## wurtzite GaN with 33.3% Sc on the cation sublattice, stress-free, one quasi-random Ga32Sc16N48 cell
r2SCAN+rVV10 results
remark: this method missed its lab check
optical permittivity perpendicular to c: 5.75
optical permittivity along c: 5.92

## non-crystalline In–Ga–Zn oxide with [In]:[Ga]:[Zn] = 1:3:2, O atom (bonded to 3 Ga; 3.12 Å from the defect) at interstitial H (charge -1; as a hydroxyl; nearest metals Ga at 2.4 Å, Zn at 2.7 Å, Ga at 2.9 Å, In at 3.1 Å and In at 3.2 Å)
LAK on r2SCAN geometries results
remark: such values missed their lab check; a learned potential made the glass; metals trap two of the electrons, and in HSE06 such forms are almost never as stable as charge +1; includes a lasting rearrangement of the glass
quadrupole coupling C_Q of ¹⁷O: 5.89 MHz